Calculated properties

formula  space group  system  functional  lowest optical phonon at the zone centre (negative if imaginary) [cm⁻¹]
wolframite-type scandium orthotantalate  -  biaxial ε∥ = +1.5%, (010) plane  HSE06  114.8
Y2PdGa  Amm2  -  MACE-MPA-0 (machine-learned potential)  91.73
Cr4Ga  I4/m  -  HSE06  210.4
H5NBr2  Imm2  -  r2SCAN+D3(BJ)  62.74